At the r2SCAN level, KSc₅S₆ [No. 164] shows a bulk modulus of 82 GPa.
According to r2SCAN, Fe₃Rh [No. 129] has a bulk modulus of 190 GPa.
At the r2SCAN level, Na2Li2ZnTeO6 [Fddd] shows a bulk modulus of 68 GPa.
At the r2SCAN+rVV10 level, CdMnTe₂ [No. 115] shows a bulk modulus of 42 GPa. In the lab, Cd0.5Mn0.5Te (alloy, zincblende, F-43m) shows a bulk modulus of 40 GPa (ultrasonic).
According to r2SCAN, NaLiTlMgSbSe₄ [No. 160] has a bulk modulus of 36 GPa.
According to r2SCAN, HfPd₂Pt₆ [No. 162] has a bulk modulus of 240 GPa.
At the r2SCAN level, Sc₂BeB₂C [No. 187] shows a bulk modulus of 184 GPa.
According to r2SCAN+rVV10, Cu₃Mg₂SbO₆ [No. 12] has a bulk modulus of 134 GPa.
At the r2SCAN level, Ba₆La₆RhPd₂₄Zn₈ [No. 221] shows a bulk modulus of 79 GPa.
At the r2SCAN+rVV10 level, Sn(CN2)2 [Pbcn] shows a bulk modulus of 46 GPa.
At the r2SCAN+rVV10 level, chalcopyrite silver indium diselenide shows a bulk modulus of 54 GPa. Experiment gives it a bulk modulus of 42 GPa (chalcopyrite).
At the r2SCAN level, Ti3Ta2Re4Pd [P4/mmm] shows a bulk modulus of 241 GPa.
According to r2SCAN, YTi₂O₄ [No. 63] has a bulk modulus of 195 GPa.
According to r2SCAN+U, Sc2V2O7 [Fd-3m] has a bulk modulus of 223 GPa.
According to r2SCAN, La₈ScTi₃Ru₄O₂₄ [No. 2] has a bulk modulus of 187 GPa.
According to r2SCAN, TiMn₆Ge₆ [No. 191] has a bulk modulus of 142 GPa.
According to r2SCAN, Hf₄MoTe₄ [No. 87] has a bulk modulus of 72 GPa.
According to r2SCAN, Mn₄MoN₅ [No. 87] has a bulk modulus of 220 GPa.
At the r2SCAN+rVV10 level, Ba₂H₂Te [No. 139] shows a bulk modulus of 34 GPa.
At the r2SCAN level, Ti10O19 [C2/m] shows a bulk modulus of 126 GPa.
According to r2SCAN+rVV10, In₄GeTe₄ [No. 82] has a bulk modulus of 31 GPa.
At the r2SCAN level, Mg3P2 [Ia-3] shows a bulk modulus of 62 GPa.
According to r2SCAN, YBi3O6 [R3] has a bulk modulus of 62 GPa.
According to r2SCAN, LiBiW₂O₈ [No. 13] has a bulk modulus of 86 GPa.